DFT results

We ran PBEsol on Sc2InN3 (P-3m1) and found that its volume is 12 Å3/atom.

We ran r2SCAN on H2HgSnO4 (Pmc2_1) (+2% biaxial strain in the (001) plane) and found that its volume is 11 Å3/atom.

We ran MACE-MPA-0 (machine-learned potential) on rock-salt sodium fluoride (under uniaxial strain of -1% in the [110] direction) and found that its E$_{strain}$ is 0.277 meV atom⁻¹ and its longitudinal stress in uniaxial tension (+) or compression (−) is -0.669 GPa.

When Al$_{5}$BN$_{3}$Sb$_{3}$ (Cm) (3 GPa) is calculated with rSCAN, the N(E) within ~0.4 eV of E$_{F}$ is 0.188 states/eV per atom.

We ran RPBE on the potassium silver nickel fluoride K$_{2}$AgNiF$_{6}$ (Fm-3m) and found that its computed energy gap is 0.0 eV.

We ran PBEsol on the lithium silicide Li$_{3}$Si (Pm-3m) and found that its volume is 15 Å3/atom.

When the lithium lanthanum bismuth sulfide Li$_{2}$LaBiS$_{4}$ (C2/m) is calculated with PET-MAD-S 1.6+D3(BJ) (machine-learned potential), the volume is 22 Å3/atom.

We ran PBE+U on Sr2LuV3O8 (P4mm) and found that its heat of formation is -3.0 eV/atom.

We ran r2SCAN on titanium orthosilicate (P2) (uniaxial ε_[010] = +2.25%, ε$_{⊥}$ = 0) and found that its average nearest-neighbor distance ⟨d$_{NN}$⟩ is 1.673 angstrom, its shortest Ti nearest-neighbour distance is 1.804 angstrom and its longest Ti bond length in the first coordination shell is 1.823 angstrom.

When CuGaF$_{2}$Cl$_{2}$ (P4mm) is calculated with PBE+D3(BJ) (remark: doubtful), the c is 8.022 angstrom and the avg. NN distance at the Ga site (4 neighbors) is 1.926 angstrom.

When WSTe (R3m) (+2.25% shear strain between [0001] and [1-100]) is calculated with GW (G0W0@PBE), the computed energy gap is 0.8 eV.

We ran PBEsol on tantala (Pmm2) and found that its cell parameter a is 3.835 angstrom, its cell length b is 7.310 angstrom, its c is 6.188 angstrom, its ρ$_{calc}$ is 8.461 g/cc, its average nearest-neighbor distance ⟨d$_{NN}$⟩ is 1.934 angstrom and its shortest O nearest-neighbour distance is 1.921 angstrom. When Ta2O5 (phase not stated) is measured, the density is 8.2 g/cm³ (given as specific gravity).

We ran r2SCAN on the cadmium mercury sulfide CdHg$_{2}$S$_{3}$ (Cm) (remark: doubtful: it includes the strain energy of another functional's geometry) and found that its heat of formation is -0.4 eV/atom.

We ran PBEsol on ZrWC (P3m1) and found that its lowest optical phonon frequency at Γ (imaginary shown as negative) is 132.6 1/cm.

We ran PBE on CSi$_{3}$ (P-4m2) (sheared by +4.5% between the [100] and [001] axes) and found that its average nearest-neighbor distance ⟨d$_{NN}$⟩ is 2.053 angstrom, its shortest Si nearest-neighbour distance is 1.978 angstrom and its longest Si bond length in the first coordination shell is 2.309 angstrom.

We ran PBEsol on the tin lead selenide SnPbSe$_{2}$ (R-3m) and found that its lowest optical phonon frequency at Γ (imaginary shown as negative) is 44.10 1/cm.